[r2SCAN+rVV10] monoclinic Cs5SnAs2P (#14): density = 4.62 g/cm³, cohesive energy = 2.46 eV/atom